Hf2TaTiV4Ge4 (space group Amm2, #38)
functional: BEEF-vdW
remark: doubtful: it includes the strain energy of another functional's geometry
mixing energy relative to HfTiV2Ge2 and HfTaV2Ge2 in the Cmcm structure: -8.387 meV/atom